{"compound": "low-cristobalite SiO2(101) carrying 4.9 single (Q³) SiOH groups per 100 Å²", "system": "reaction O-Ge(OMe)3* + Se(SiMe3)2 → O-Ge(OMe)2(Se(SiMe3))* + SiMe3(OMe) (ligand swap with a co-reactant; following O-H* + Ge(OMe)4 → O-Ge(OMe)3* + MeOH; the grafted Ge is bonded to one O of the surface), A_cell = 1.63 nm²", "method": "rev-vdW-DF2//r2SCAN+rVV10", "remark": "not checked against measurements", "barrier height ΔE‡ referenced to the adsorbed reactant state [eV]": 0.72, "saddle-point energy relative to the reactant asymptote [eV]": 0.09, "activation barrier for the reverse reaction, starting from the adsorbed products [eV]": 1.51, "largest energy rise from any state to any later state along the reaction coordinate, including product desorption [eV]": 0.72}